Computed values

## CsRbZnTe (F-43m)
PBEsol+D3(BJ) results
directional harmonic mean hole mass ⟨1/m_h*⟩⁻¹: 0.691 m0
shear modulus (VRH average): 7.54 GPa
Young's modulus (Voigt–Reuss–Hill average): 19.72 GPa
second-order elastic constant C11: 20.89 GPa
second-order elastic constant C12: 15.21 GPa

## Cs3NaAu2AsP (Pm)
PBEsol results
remark: doubtful: it relaxed to a cell whose proportions differ from the given one's by over 8%
directional harmonic mean hole mass ⟨1/m_h*⟩⁻¹: 0.623 m0

## LaTeF (P63/mmc)
r²SCAN results
directional harmonic mean hole mass ⟨1/m_h*⟩⁻¹: 0.445 m0

## Ca2In3GaTe8 (Pm)
LDA results
directional harmonic mean hole mass ⟨1/m_h*⟩⁻¹: 0.487 m0

## Hf2SnGeO8 (Cmm2)
mBJ results
directional harmonic mean hole mass ⟨1/m_h*⟩⁻¹: 2.232 m0

## Al2SSe2 (I41md)
rev-vdW-DF2 results
directional harmonic mean hole mass ⟨1/m_h*⟩⁻¹: 0.492 m0
shear modulus (VRH average): 11.11 GPa
Young's modulus (Voigt–Reuss–Hill average): 29.47 GPa
E − E(Imm2): 45.55 meV atom⁻¹
Poisson's ratio ν_H in the Hill approximation: 0.327

## Ca2PbSnO6 (P2_1/c)
PBEsol results
remark: doubtful
directional harmonic mean hole mass ⟨1/m_h*⟩⁻¹: 2.681 m0

## BaSrZnSb2 (Cmc2_1)
r²SCAN results
directional harmonic mean hole mass ⟨1/m_h*⟩⁻¹: 0.235 m0

## Mg2PbS3 (P-3m1)
LDA results
directional harmonic mean hole mass ⟨1/m_h*⟩⁻¹: 0.381 m0

## Ga5BN6 (P3m1)
GAM results
directional harmonic mean hole mass ⟨1/m_h*⟩⁻¹: 0.560 m0

## MgBeZn2Te4 (R3m)
PBEsol results
directional harmonic mean hole mass ⟨1/m_h*⟩⁻¹: 0.285 m0
shear modulus (VRH average): 21.04 GPa
Young's modulus (Voigt–Reuss–Hill average): 55.02 GPa
second-order elastic constant C11: 79.23 GPa
second-order elastic constant C12: 31.80 GPa

## SrMg5Sb4 (P-3m1)
PBEsol results
directional harmonic mean hole mass ⟨1/m_h*⟩⁻¹: 0.189 m0
shear modulus (VRH average): 20.76 GPa
Young's modulus (Voigt–Reuss–Hill average): 53.63 GPa
second-order elastic constant C11: 74.74 GPa
second-order elastic constant C12: 35.35 GPa

## Al5As3Se3 (Pmm2)
PBEsol results
directional harmonic mean hole mass ⟨1/m_h*⟩⁻¹: 0.848 m0
shear modulus (VRH average): 26.05 GPa
Young's modulus (Voigt–Reuss–Hill average): 66.24 GPa
Poisson's ratio ν_H in the Hill approximation: 0.272
polycrystalline longitudinal sound velocity: 4.686 km/s

## ZrSiC2 (P63mc)
PBEsol results
directional harmonic mean hole mass ⟨1/m_h*⟩⁻¹: 0.203 m0
shear modulus (VRH average): 44.94 GPa
Young's modulus (Voigt–Reuss–Hill average): 123.7 GPa
second-order elastic constant C11: 276.8 GPa
second-order elastic constant C12: 93.79 GPa

## Cs4Ca4SbPAs2 (I4mm)
LDA results
directional harmonic mean hole mass ⟨1/m_h*⟩⁻¹: 1.036 m0
shear modulus (VRH average): 11.19 GPa
Young's modulus (Voigt–Reuss–Hill average): 29.00 GPa
highest phonon frequency at q = 0 for the cell used in the calculation: 258.5 cm^-1
E_mix (ref. Cs2Ca2PAs and Cs2Ca2SbAs, both P4mm): 2.508 meV atom⁻¹
Poisson's ratio ν_H in the Hill approximation: 0.296

## Cd4HgZnSe6 (P3m1)
r2SCAN+SOC results
directional harmonic mean hole mass ⟨1/m_h*⟩⁻¹: 0.186 m0

## YZnAsS (R-3m)
HLE17 results
directional harmonic mean hole mass ⟨1/m_h*⟩⁻¹: 0.414 m0

## BaTiF6 (Cmme)
PBEsol results
remark: doubtful
directional harmonic mean hole mass ⟨1/m_h*⟩⁻¹: 2.906 m0

## InAl6P4Sb3 (Cm)
r2SCAN+rVV10 results
remark: doubtful
directional harmonic mean hole mass ⟨1/m_h*⟩⁻¹: 0.353 m0

## Zn4SSe2Te (Amm2)
r²SCAN results
directional harmonic mean hole mass ⟨1/m_h*⟩⁻¹: 0.278 m0
highest phonon frequency at q = 0 for the cell used in the calculation: 279.6 cm^-1

## CdHg3F8 (Pm)
PBEsol+D3(BJ) results
remark: doubtful
directional harmonic mean hole mass ⟨1/m_h*⟩⁻¹: 6.668 m0

## RbIrSe2 (R3m)
TM results
directional harmonic mean hole mass ⟨1/m_h*⟩⁻¹: 0.935 m0

## Ca2BiIO6 (R3)
PBEsol results
directional harmonic mean hole mass ⟨1/m_h*⟩⁻¹: 0.320 m0
shear modulus (VRH average): 31.03 GPa
Young's modulus (Voigt–Reuss–Hill average): 82.06 GPa
second-order elastic constant C11: 144.8 GPa
second-order elastic constant C12: 70.72 GPa

## Be3Zn3Te4Se2 (P1)
HSE06 results
directional harmonic mean hole mass ⟨1/m_h*⟩⁻¹: 0.316 m0
shear modulus (VRH average): 33.32 GPa
Young's modulus (Voigt–Reuss–Hill average): 83.84 GPa
highest phonon frequency at q = 0 for the cell used in the calculation: 483.1 cm^-1
E_mix (ref. BeZnTe2 and BeZnSe2, both R3m): 17.31 meV atom⁻¹
Poisson's ratio ν_H in the Hill approximation: 0.258

## Ba4SbBiO (I4mm)
PBEsol results
directional harmonic mean hole mass ⟨1/m_h*⟩⁻¹: 0.192 m0
shear modulus (VRH average): 19.17 GPa
Young's modulus (Voigt–Reuss–Hill average): 48.43 GPa
second-order elastic constant C11: 64.23 GPa
second-order elastic constant C12: 22.87 GPa

## Hg3AsClI2 (Pm)
SCAN+rVV10 results
directional harmonic mean hole mass ⟨1/m_h*⟩⁻¹: 0.096 m0

## H4SnNBr3 (R3)
r2SCAN+rVV10 results
directional harmonic mean hole mass ⟨1/m_h*⟩⁻¹: 0.290 m0

## Zr2Ta3Nb3O12 (P1)
PBEsol results
directional harmonic mean hole mass ⟨1/m_h*⟩⁻¹: 2.372 m0
shear modulus (VRH average): 63.76 GPa
Young's modulus (Voigt–Reuss–Hill average): 166.8 GPa
highest phonon frequency at q = 0 for the cell used in the calculation: 763.9 cm^-1
E_mix (ref. ZrNb3O6 and ZrTa3O6, both R-3): -3.424 meV atom⁻¹
Poisson's ratio ν_H in the Hill approximation: 0.308

## LuSc3N2O3 (Cm)
PBEsol results
remark: doubtful
directional harmonic mean hole mass ⟨1/m_h*⟩⁻¹: 3.051 m0

## Sc2AlN3 (Pmmn)
LMBJ results
directional harmonic mean hole mass ⟨1/m_h*⟩⁻¹: 0.448 m0

## Mg2Pb4Se5Te (P3m1)
MGGAC results
directional harmonic mean hole mass ⟨1/m_h*⟩⁻¹: 0.920 m0

## Na2SrBr4 (C2/m)
PBEsol results
remark: doubtful
directional harmonic mean hole mass ⟨1/m_h*⟩⁻¹: 2.643 m0